Compound & Space group & System & Method & Result & experiment \\
\hline
B4P3As & #156 & - & PBEsol & lowest Γ-point phonon frequency excluding acoustic modes (imaginary reported as negative) 131.1 cm-1; average ε∞ 9.399; static refractive index n(0) averaged over directions 3.066; signed birefringence (nε − nω) 0.101 & - \\
tungsten germanide (W3Ge) & #223 & - & PBEsol & density of states within about 0.2 eV of the Fermi energy 0.464 states/eV per atom; VRH shear modulus G 131.9 GPa; polycrystalline Young's modulus (Hill) 342.7 GPa; elastic tensor component C11 517.0 GPa; elastic tensor component C12 167.6 GPa; elastic tensor component C44 109.2 GPa & - \\
Eu2H3Cl & #164 & +0.8% biaxial strain in the (0001) plane & PET-OMat-S (machine-learned potential) & strain-induced change in total energy 0.673 meV/atom; ⟨σ∥⟩ (tension positive) 0.823 GPa & - \\
fcc Ar & Fm-3m & - & HSE06+D3 & calculated band-gap energy 10.2 eV & band gap 14.16 eV (solid, 4.2 K, exciton absorption series limit) \\